Computed values

compound & symmetry & case & method & result \\
\hline
ScZrPt4 & F-43m & - & DFT-PBEsol & lattice constant a 7.426 Å; density 14.87 g/cm³; mean distance to the nearest neighbour 2.774 Å \\
Pt$_{2}$S$_{2}$SeTe & C2/m & uniaxial strain ∥ [010]: -1% & r2SCAN+D3(BJ) & lattice constant a 12.66 Å; lattice constant b 3.658 Å; lattice constant c 12.78 Å; density 8.353 g/cm³; mean distance to the nearest neighbour 2.448 Å; shortest distance from Te to its first shell of neighbours 2.621 Å \\